Calculated properties

crystal, case, method, remark, result
gaseous Re(OH)2⁺, cation of: dihydroxorhenium, ωB97M-V//ωB97X-D3(BJ), a ground state's spin is unsure, GS spin multiplicity 3
gaseous AgEt, -, ωB97M-V//PBE0-D3(BJ), -, multiplicity of the most stable spin state 1
gaseous Rh(PF3)3⁺, cation of: tris(trifluorophosphine)rhodium, ωB97M-V//ωB97X-D3(BJ), -, GS spin multiplicity 1
gaseous Ta(NtBu)Cl, name: (tert-butylimido)chlorotantalum, ωB97M-V//ωB97X-D3(BJ), spin-contaminated, GS spin multiplicity 1
gaseous TiEt⁺, "rearranged, cation of: ethyltitanium", ωB97M-V//ωB97X-D3(BJ), -, GS spin multiplicity 3
gaseous RuBr2⁺, cation of: ruthenium dibromide, ωB97M-V//ωB97X-D3(BJ), a ground state's spin is unsure, GS spin multiplicity 4
gaseous CuBr2⁺, cation of: copper dibromide, ωB97M-V//ωB97X-D3(BJ), a ground state's spin is unsure, GS spin multiplicity 3
gaseous TaOCl2⁺, cation of: dichlorooxotantalum, ωB97M-V//ωB97X-D3(BJ), -, GS spin multiplicity 1
gaseous RuF3(NH2)⁺, cation of: amidotrifluororuthenium, ωB97M-V//ωB97X-D3(BJ), -, GS spin multiplicity 2
gaseous BMe2(PH3)⁻, anion of: dimethyl(phosphine)boron, ωB97M-V//ωB97X-D3(BJ), -, GS spin multiplicity 1
gaseous Ca(OH)⁻, anion of: hydroxocalcium, ωB97M-V//ωB97X-D3(BJ), -, GS spin multiplicity 1
gaseous Ru(NH3)⁺, cation of: ammineruthenium, ωB97M-V//ωB97X-D3(BJ), -, GS spin multiplicity 4
gaseous Ir(hfac)(cod), "cod: 1,5-cyclooctadiene, hfac: hexafluoroacetylacetonato", ωB97M-V//PBE0-D3(BJ), -, multiplicity of the most stable spin state 1
gaseous Co(iPr-amd)⁺, "cation of: (N,N'-diisopropylacetamidinato)cobalt", ωB97M-V//ωB97X-D3(BJ), -, GS spin multiplicity 4
gaseous GeCl⁻, anion of: chlorogermylidyne radical, ωB97M-V//ωB97X-D3(BJ), -, GS spin multiplicity 3
gaseous Ru(Me-amd)2, "name: bis(N,N'-dimethylacetamidinato)ruthenium", ωB97M-V//ωB97X-D3(BJ), -, GS spin multiplicity 3
gaseous RuMeF, name: fluoro(methyl)ruthenium, ωB97M-V//ωB97X-D3(BJ), -, GS spin multiplicity 5
gaseous OsCp⁻, anion of: (cyclopentadienyl)osmium, ωB97M-V//ωB97X-D3(BJ), a ground state's spin is unsure, GS spin multiplicity 3
gaseous MoH2Cp2, -, ωB97M-V//PBE0-D3(BJ), -, "ground-state spin degeneracy, 2S+1 1"
gaseous RhO2, name: rhodium dioxide, ωB97M-V//ωB97X-D3(BJ), -, GS spin multiplicity 2
gaseous HfCl2(NEt2)⁺, "rearranged, cation of: dichloro(diethylamido)hafnium", ωB97M-V//ωB97X-D3(BJ), -, GS spin multiplicity 1
gaseous W(CO)4(PH3)⁻, anion of: tetracarbonyl(phosphine)tungsten, ωB97M-V//ωB97X-D3(BJ), -, GS spin multiplicity 2
gaseous Ir(C5Me5)⁻, anion of: (pentamethylcyclopentadienyl)iridium, ωB97M-V//ωB97X-D3(BJ), -, GS spin multiplicity 4
gaseous Cu(dmap)2, dmap: 1-dimethylamino-2-propoxide, ωB97M-V//ωB97X-D3(BJ), -, GS spin multiplicity 2